## Ga2NSb (space group Pmc21)
HISS results
volume per atom: 18.3 Å3/atom

## hexagonal YTlSSe (space group No. 187)
LDA results
volume per atom: 25.5 Å3/atom

## tetragonal Cs$_{2}$SrMgBi$_{2}$ (space group No. 115)
SevenNet-l3i5 (machine-learned potential) results
volume per atom: 44.9 Å3/atom

## trigonal Sc$_{3}$Zn$_{2}$Ga (space group No. 164)
BEEF-vdW results
volume per atom: 18.9 Å3/atom

## cubic aluminum orthovanadate (space group No. 216)
PBEsol results
volume per atom: 21.2 Å3/atom

## cubic MgHfF$_{6}$ (space group No. 225)
PBEsol results
volume per atom: 15.8 Å3/atom

## rhombohedral Rb$_{3}$TeO$_{3}$F$_{3}$ (space group No. 146)
r2SCAN results
volume per atom: 19.1 Å3/atom

## triclinic H$_{2}$InIBr$_{4}$ (space group No. 1)
PBEsol+D3(BJ) results
volume per atom: 26.2 Å3/atom

## rhombohedral Au$_{3}$AgZn$_{4}$ (space group No. 166)
HSE06 results
volume per atom: 15.9 Å3/atom

## orthorhombic LiGaSeS (space group No. 24), biaxially strained by -0.75% in the (001) plane
CHGNet 0.3.0 (machine-learned potential) results
volume per atom: 22.3 Å3/atom

## rhombohedral LiScSnPbO$_{6}$ (space group No. 146)
SevenNet-l3i5 (machine-learned potential) results
volume per atom: 12.5 Å3/atom

## VS2 (space group P63mc)
r2SCAN+D3(BJ)-ATM results
remark: not the ground state; doubtful
volume per atom: 17.3 Å3/atom

## monoclinic TaMo (space group No. 12)
EAM (force field) results
volume per atom: 16.7 Å3/atom

## monoclinic BaSrZnTeO$_{6}$ (space group No. 8)
SevenNet-0 (machine-learned potential) results
volume per atom: 13.6 Å3/atom

## orthorhombic Ca$_{2}$SnSe$_{4}$ (space group No. 55)
PBEsol results
volume per atom: 25.5 Å3/atom

## rhombohedral In$_{4}$Al$_{3}$As$_{2}$Sb$_{5}$ (space group No. 160)
HSE06 results
volume per atom: 30.6 Å3/atom